Simulation summary

r²SCAN ΔSCF on r²SCAN+rVV10 geometries predicts that a surface Hf atom (bonded to 6 O, and to O of the adsorbate; 1.8 Å below the adsorbate-free surface's top heavy atom) beside intact adsorbed CF3COOH on hydroxylated monoclinic HfO2(-111) surface (2.3 terminal OH/nm², 2.3 bridging OH/nm²) (adsorbate coverage of 0.76 per nm²) (remark: its lab check passed, but had no case like this; at best metastable, as a reacted form is lower; a bond of the surface opens; less sure for a transition metal in a compound) has a XPS chemical shift of Hf 4f7/2 from the substrate component of 0.20 eV, a Hf 4f7/2 initial-state shift vs. the substrate line of 0.10 eV and a Hf 4f7/2 final-state shift vs. the substrate line of 0.10 eV.